Simulation summary

Formula	System	Theory	Remark	Thermochemical threshold energy at 0 K [eV]
gas-phase dissociative electron attachment e⁻ + AlMe(NCO) → AlMe + NCO⁻	-	CCSD(T)//ωB97X-D3(BJ)	not checked against measurements	0.15
PbF⁺ formation from gas-phase PbF2 (e⁻ + PbF2 → PbF⁺ + F + 2e⁻)	-	B2GP-PLYP-D3(BJ)//ωB97X-D3(BJ)	not checked against measurements	11.92
gas-phase dissociative ionization e⁻ + GeEt2 → GeEt⁺ + C2H5 + 2 e⁻	-	B2GP-PLYP-D3(BJ)//ωB97X-D3(BJ)	not checked against measurements	9.34
gas-phase dissociative electron attachment e⁻ + norbornadiene → C7H7 (SMILES C1=CC2C=C[C]1C2) + H⁻	parent molecule: bicyclo[2.2.1]hepta-2,5-diene	PBE0-D3(BJ)//ωB97X-D3(BJ)	not checked against measurements	3.91
Ru(CO)3⁻ formation through loss of neutral PH3 in DEA to gaseous Ru(CO)3(PH3)	-	B2GP-PLYP-D3(BJ)//ωB97X-D3(BJ)	not checked against measurements	-0.22
gas-phase dissociative electron attachment e⁻ + InH2(tBu) → InH2 + tBu⁻	-	B2GP-PLYP-D3(BJ)//ωB97X-D3(BJ)	not checked against measurements	2.39
the gas-phase dissociative electron attachment e⁻ + CoCl(OH) → Co(OH) + Cl⁻	-	PBE0-D3(BJ)//ωB97X-D3(BJ)	not checked against measurements	0.96
reaction MoH2Cl3(g) + e⁻ → MoH2Cl2⁻(g) + Cl(g)	-	PBE0-D3(BJ)//ωB97X-D3(BJ)	not checked against measurements	0.94
gas-phase electron-impact dissociative ionization CoI(CO)2 + e⁻ → I⁺ + Co(CO)2 + 2e⁻	-	r2SCAN-D4//ωB97X-D3(BJ)	not checked against measurements; the double hybrid and the other functionals disagree; includes a large, rough spin-orbit shift	13.12
gas-phase dissociative electron attachment e⁻ + Ir(CO)(PMe3) → Ir(PMe3)⁻ + CO	-	r2SCAN-D4//ωB97X-D3(BJ)	not checked against measurements; includes a large, rough spin-orbit shift; a ground state's spin is unsure	2.41
the gas-phase ion-pair formation e⁻ + SnH3(NH2) → SnH2(NH2)⁺ + H⁻ + e⁻	-	r2SCAN-D4//ωB97X-D3(BJ)	not checked against measurements	9.29
the gas-phase ion-pair formation e⁻ + GaF3(thf) → GaF2(thf)⁺ + F⁻ + e⁻	thf: tetrahydrofuran	B2GP-PLYP-D3(BJ)//ωB97X-D3(BJ)	not checked against measurements	8.97